a shorted capacitor of wurtzite Al0.67Sc0.33N (0001) between Ti-ended TiN(111) electrodes, 8 cation planes thick, ordered alloy with zigzag chains of the rarer cation, rock-salt TiN strained to fit the film, single domain, with 1/3 F added for each outermost cation at its top interface, at the bottom electrode | LDA on r2SCAN+rVV10 geometries (remark: the same calculation in r2SCAN+rVV10 missed its lab check; the electrode is strained by up to 5.6%; an interface reacted; a band edge is near the Fermi level in r2SCAN+rVV10, so carriers may spill into the film; includes any change in the interface's bonding) | ferroelectric modulation of the electron barrier height (polarisation away from minus towards the electrode) -1.08 eV
a shorted capacitor of tetragonal (P4mm) PbTiO3 (001) between Rh(001) electrodes, 16 cation planes thick, ending in TiO2 below and PbO above, fcc Rh strained to fit the film, abrupt single-domain model, at the bottom electrode | PBEsol with a finer k-mesh on r2SCAN+rVV10 geometries (remark: the same calculation in r2SCAN+rVV10 missed its lab check; carriers spilled into the film in r2SCAN+rVV10, so barriers and fields reflect a pinned band edge, not the interface; includes any change in the interface's bonding) | ferroelectric modulation of the electron barrier height (polarisation away from minus towards the electrode) 1.03 eV